ThCr2Si2-type LaCo2P2, neutral lanthanum-site vacancy (V_La), 25-atom cell
functional: PBEsol
density of states N(E) averaged over approximately EF ± 0.4 eV: 0.782 states/eV per atom
spin polarisation near the Fermi level: 12.70 %
total spin magnetic moment of the cell: 3.311 μ_B
maximum atom-resolved spin moment: 0.323 μ_B

Zr2MoRh3 (R-3m), under -1.5% of biaxial strain in the (0001) plane ({111} on the underlying cubic axes)
functional: RPBE
density of states N(E) averaged over approximately EF ± 0.4 eV: 0.918 states/eV per atom